Computed values

* amorphous SiO2 with 4.1 OH per nm², MoCl5 adsorbed on a full inhibitor layer of acetic acid (bound by AcOH + OH* → C2H3O2* + H2O; 3.4 per nm²), less one molecule per cell,, 1.45 nm² cell: optB88-vdW//r2SCAN+rVV10 (remark: not checked against measurements; one patch of a glass that a learned potential made; the slab has a lower form) molecular adsorption energy (negative if bound) -1.15 eV